Simulation summary

We ran PBE on the lanthanum titanium oxide La₃TiO₆ (Pm) and found that its total magnetic moment per atom is 0.10 μB per atom.

We ran LDA on the hafnium vanadium titanium oxide HfVTiO₆ (P3m1) and found that its total magnetic moment per atom is 0.11 μB per atom.

When Pb5HfV4O15 (Pmm2) is calculated with PBE+U, the total magnetic moment per atom is 0.00 μB per atom.

When MgP₂TiS₆ (C2) (in the MgP₂TiSe₆ lattice) is calculated with PBE+D3(BJ), the total magnetic moment per atom is 0.20 μB per atom.